Calculated properties

B3LYP-D4/C-PCM with no outer waters run on aqueous [Au(C2H3O2)(OH)]⁻, linear, singlet, ligand bound by 1 carboxyl O; ligand, in any protonation state: acetate finished: gold–carboxyl oxygen bond length = 2.052 angstrom, d(Au–OH) = 2.012 angstrom